Calculated properties

formula; symmetry; functional; remark; Pugh's ductility index (B/G); longitudinal sound velocity [km/s]; sound velocity v_T (shear mode) [km/s]; average speed of sound [km/s]; Debye temperature [K]; κ_L,min [W/(m·K)]
FeCo2Al8; Immm; r²SCAN; metallic, and in good metals electrons carry most of the heat; 1.60; 7.42; 4.33; 4.80; 599; 1.6